Within HSE06 on r²SCAN geometries, an O atom (bonded to 2 Ga and 2 Zn; to 2 Ga and 1 Zn without the defect; 3.07 Å from the defect) at an O vacancy holding one H (charge +1; as H on metal; the missing O was bonded to 2 Ga and 1 Zn; nearest metals Ga at 1.8 Å, Zn at 2.0 Å, Ga at 2.8 Å, Zn at 3.3 Å and Ga at 3.5 Å) in a-In–Ga–Zn–O with cation ratio In:Ga:Zn = 1:3:2 (remark: such values missed their lab check; a learned potential made the glass; includes a lasting rearrangement of the glass) is found to have a quadrupole coupling C_Q of ¹⁷O of -3.25 MHz. Within HSE06, monoclinic (P21/c) Hf0.5Zr0.5O2 with K on 6.25% of the cation sites and compensating vacancies on 4.69% of the O sites (stress-free, one quasi-random Hf15Zr15K2O61 cell) (remark: not checked against measurements) is found to have a mean optical permittivity of 4.24. Within HSE06//r²SCAN+rVV10, the removal of one surface atom as NH3(g) on initially bare GaN(10-10), after adsorbing 6.1 HBr per nm² (0.99 nm² cell) (remark: not checked against measurements; an upper bound) is found to have a removal energy (at the easiest site found, with any ligands taken from the surface) of 3.78 eV. Within rev-vdW-DF2//r²SCAN+rVV10, the reaction Al(NMe2)* + F* + HNMe2(g) → Al(NMe2)2* + HF(g) at a top Al atom (originally bonded to 5 F) on α-AlF3(11-20) (1.39 nm² cell) (remark: not checked against measurements; a state may be metastable) is found to have a reaction energy of the ligand's uptake of 0.96 eV. The complex formed by B incorporated on the Si sublattice and Al incorporated on the Si sublattice (B_Si–Al_Si) in β-trisilicon tetranitride (charge -1, spin 1/2, about Cs symmetry, nucleus: N with 1 B at 1.63 Å, 1 Si at 1.78 Å and 1 Al at 1.90 Å, with the most spin) was studied in r²SCAN on HSE06 geometries (remark: in a test radical the isotropic part was over 25% off the all-electron value), where its isotropic ¹⁴N hyperfine coupling a equals 50.7 MHz and its axial ¹⁴N hyperfine coupling b (A∥ = a + 2b) equals 36.5 MHz. An O atom (bonded to 2 Ga and 1 Zn; to 2 Ga and 2 Zn without the defect; 2.70 Å from the defect) at interstitial H (charge -1; as H on metal; nearest metals In at 1.9 Å, Ga at 1.9 Å, Zn at 2.6 Å, Ga at 2.8 Å and Zn at 3.1 Å) in amorphous In-Ga-Zn oxide (In:Ga:Zn = 1:4:1) was studied in r²SCAN (remark: not checked against measurements; a learned potential made the glass; usually not the lowest form at this charge; includes a lasting rearrangement of the glass; without the cell's charged background, about 0.2 eV higher per unit of positive charge; with the core hole its sign may differ), where its initial-state O 1s binding-energy shift (relative to its element's mean in the defect-free film) equals 0.25 eV and its initial-state O 1s binding-energy shift (relative to the same atom without the defect) equals -0.17 eV. Within binary-encounter-Bethe (BEB) theory on G0W0 levels//ωB97X-D3(BJ), gaseous NiF3 (name: nickel trifluoride) (remark: not checked against measurements) is found to have a total electron-impact ionization cross section at 15 eV of 0.0423 Å², a total electron-impact ionization cross section at 20 eV of 0.989 Å², a total electron-impact ionization cross section at 30 eV of 2.93 Å², a total electron-impact ionization cross section at 50 eV of 5.08 Å², a total electron-impact ionization cross section at 70 eV of 6.07 Å² and a total electron-impact ionization cross section at 100 eV of 6.63 Å². Within RPBE, Cl migration along the Σ9 (114)[1-10] symmetrical tilt grain boundary in fcc Cu (remark: the same calculation in r2SCAN missed its lab check) is found to have a migration barrier of the pair of substitutional Cl and a vacancy on Cu sites (along [1-10]) of 0.72 eV, a migration barrier of the pair of substitutional Cl and a vacancy on Cu sites (along [22-1]) of 1.04 eV and a migration barrier of the Cl interstitial or interstitialcy (along [1-10]) of 0.65 eV. Within ωB97X-D3(BJ), the transition structure for formation of SiBr3CH2CH3 and Al(C2H5)2Br via gas-phase ligand exchange of SiBr4 with Al(C2H5)3 (singlet path) is found to have a magnitude of the imaginary frequency of 178 cm-1 and a total Hirshfeld charge on the first reactant's atoms of 0.08 e. Within HSE06, He at an interstitial site (He_i) in CuAu-type GaInAs2 (an ordered alloy, in the lowest form on its migration path) (remark: a rival form or path lies close; not checked against measurements) is found to have a lowest principal value of the elastic dipole (positive if it expands the crystal) (charge 0) of 1.4 eV, a middle principal value of the elastic dipole (positive if it expands the crystal) (charge 0) of 1.6 eV and a highest principal value of the elastic dipole (positive if it expands the crystal) (charge 0) of 1.9 eV. Within DD-r²SCAN + one-dimensional multiphonon theory with HSE06 coupling, the complex formed by an O-site vacancy and Li incorporated on the Ga sublattice (V_O–Li_Ga) in monoclinic gallium sesquioxide (on the O site with 3 Ga neighbours at a mean 1.91 Å and the Ga site with 6 O neighbours at a mean 2.00 Å, net spin 1 μB at charge -1 and 0 μB at charge -2, in a metastable form at charge -2) (remark: one charge is never the lowest (negative U); one vibration describes it poorly; the host also self-traps holes; from an extrapolated curve; other routes probably dominate; such values missed their lab check badly, and real capture can be far faster) is found to have a direct multiphonon capture cross-section at 300 K (hole capture at charge -2) of 2e-24 cm². an N vacancy plus H close to the interface between Al2SiO5 and the (0001) face of GaN (0.8 Å into the GaN from interface 2, the N face, (000-1), of GaN against Al2SiO5) was studied in r²SCAN (remark: one site in one model; its depth differs with its charge; not checked against measurements), where its binding energy (positive if bound) relative to a free H atom (charge -1 before and after) equals 2.80 eV. Within rev-vdW-DF2, an ordered monolayer of the amine C8H19N (R-NH2 → RNH2*, R = octyl) on uncoated beta-Mo2N(001) (5.54 molecules per nm², 1 per cell) (remark: this kind of calculation missed its lab check; r2SCAN+rVV10's magnetism here may be an artefact; such changes were mostly too negative; its size may be too small, as electrons can leak through the layer) is found to have a change in work function on coating of -2.54 eV. The reaction Si-O + HBr → Si-Br + H-O of one molecule with one Si-O bond in amorphous SiOCN with 11% H (modelled as Si40O40N18C10H14) (at one 1.63 Å bond picked for a low transition state, with the attacked Si bonded to 4 O, and the leaving O to 2 Si at an angle of 156° to the bond) was studied in r²SCAN on r²SCAN+rVV10 geometries (remark: the same calculation in r2SCAN+rVV10 missed its lab check on reaction energies; the glass is a bond-switching model), where its reaction energy (from the free gas and the empty glass, negative if favourable) equals 0.37 eV. Within PBEsol on HSE06 geometries, Ag on Zn's site next to interstitial H in wurtzite ZnO (P63mc) (charge +1, spin 1/2, about Cs symmetry, nucleus: Zn with 4 O at 1.94 to 2.01 Å, 3.03 Å from the atom with the most spin, mean of 2 alike) (remark: sensitive to the k-mesh; the sign means little, as η is near 1) is found to have a quadrupole coupling eQVzz/h of ⁶⁷Zn of 9.39 MHz. Within HSE06, interstitial O near the interfaces of SiO2 on 4H-SiC(0001) and (000-1) (7.2 Å into the 4H-SiC from interface 1, the Si face, (0001), of 4H-SiC against SiO2, bonded to 1 C + 2 Si at charge +2, bonded to 4 Si at charge -2) (remark: one site in one model; its depth differs with its charge; this method missed its lab check) is found to have a transition level above valence band of 4H-SiC (+1/0) of 0.26 eV, a transition level below conduction band of 4H-SiC (+1/0) of 2.88 eV, a transition level above valence band of amorphous SiO2 (+1/0) of 2.32 eV and a transition level below conduction band of amorphous SiO2 (+1/0) of 5.15 eV. Within rev-vdW-DF2, an ordered monolayer of the sulfonic acid C4H10O3S (R-SO3H → RSO3* + ½ H2, R = butyl) on bare Au(111) (3.43 molecules per nm², 1 per cell) (remark: this kind of calculation missed its lab check; such changes were mostly too negative; without the herringbone reconstruction) is found to have a change in work function on coating of 0.75 eV. A free-standing 0.46 nm diameter [110] nanowire of Nb3Al (Pm-3n) (7 atoms per repeat, as Al2Nb5, 300 K, current along the wire) was studied in PBEsol on rescaled r²SCAN geometries (remark: not checked against measurements), where its ballistic conductance equals 1.19 G₀, its ballistic conductance per cross-sectional area equals 0.558 ×10¹⁵ S/m², its ratio to the bulk's ballistic conductance per area equals 0.562, its ratio to the bulk's conductivity (at the same constant relaxation time) equals 0.511 and its share of the ballistic conductance in the majority spin channel equals 59 %. SiH3N(CH3)2 on Co/Si-terminated CoSi(100) with 3.4 preadsorbed N(CH3)2 per nm² (1.17 nm² cell) was studied in rev-vdW-DF2 (remark: this method missed its lab check on clean surfaces; the layer rearranges into a higher form than its reference, and a lower one may exist; it may split as it lands), where its adsorption energy (negative if bound) equals -1.16 eV. the reaction H2O* → OH* + H* on Al/Cu-terminated η2-CuAl(001) (axes b < c < a) was studied in RPBE//rev-vdW-DF2 (remark: not checked against measurements), where its reaction energy (each species adsorbed separately) equals -0.77 eV. An In atom (bonded to 6 O; 3.53 Å from the defect) at an O vacancy holding one H (charge -1; as H on metal; the missing O was bonded to 2 In, 1 Ga and 1 Zn; nearest metals In at 1.8 Å, In at 2.2 Å, Ga at 2.4 Å, Zn at 2.8 Å and Zn at 3.4 Å) in amorphous In-Ga-Zn oxide (In:Ga:Zn = 2:1:3) was studied in r²SCAN (remark: such values missed their lab check, which had only other elements; a learned potential made the glass; it may ionize in a larger cell; metals trap two of the electrons, and in HSE06 such forms are almost never as stable as charge +1; includes a lasting rearrangement of the glass), where its quadrupole coupling C_Q of ¹¹⁵In equals -275 MHz and its field-gradient asymmetry η equals 0.15. Ni diffusing interstitially in zircon (ZrSiO4) (path: the lowest for long-range travel along one line, charge +2) was studied in PBEsol (remark: the supercell may bias an open shell's anisotropy; not checked against measurements), where its lowest principal value of the saddle's elastic dipole less the ground state's orientation average (positive if it expands the crystal) equals -0.9 eV, its middle principal value of the saddle's elastic dipole less the ground state's orientation average (positive if it expands the crystal) equals 2.7 eV and its highest principal value of the saddle's elastic dipole less the ground state's orientation average (positive if it expands the crystal) equals 5.8 eV. rock salt GaN with Mg on 4.17% of the cation sites and Sn on 4.17% of the cation sites (stress-free, one quasi-random Ga44Mg2Sn2N48 cell) was studied in r²SCAN+rVV10, where its effective coordination number of N equals 6.0 and its mean bond length of N equals 2.114 Å. A surface Al atom (bonded to 4 O; 2.4 Å below the adsorbate-free surface's top heavy atom) beside reacted InMe3 (split into C2H6In (on O) and CH3 (on Al)) on pristine surface of amorphous Al2O3 (coverage 0.90 per nm²) was studied in PBEsol ΔSCF on r²SCAN+rVV10 geometries (remark: its lab check passed, but had no case like this; one small patch, and a learned potential made the glass; its calibration, in a metal, may not carry over; other products may be lower), where its core-level Al 2p3/2 binding energy (from the vacuum level of the adsorbate-free surface, calibrated to one measured line) equals 80.07 eV.